{"formula": "a 4-atom W cluster on hydroxylated monoclinic HfO2(-111), with 2.3 terminal OH and 2.3 bridging OH per nm²", "case": "lowest flat-lying form", "xc": "r2SCAN+rVV10", "shortest W-W distance in the cluster [Å]": 2.32, "nearest-neighbour distance to surface O [Å]": 2.14, "Bader net charge on the supported cluster (positive = electron-deficient) [e]": 0.65, "cluster-projected net spin moment, Hirshfeld scheme [μ_B]": 0.0, "adhesion energy relative to the free cluster frozen in its supported geometry (positive = bound) [eV]": 6.46}
{"formula": "cluster of 5 W atoms on the bare monoclinic ZrO2(-111) surface", "case": "lowest in energy among the flat-lying isomers", "xc": "r2SCAN+rVV10", "shortest W-W distance in the cluster [Å]": 2.31, "nearest-neighbour distance to surface O [Å]": 2.00, "Bader net charge on the supported cluster (positive = electron-deficient) [e]": 1.03, "cluster-projected net spin moment, Hirshfeld scheme [μ_B]": 0.1, "adhesion energy relative to the free cluster frozen in its supported geometry (positive = bound) [eV]": 9.94}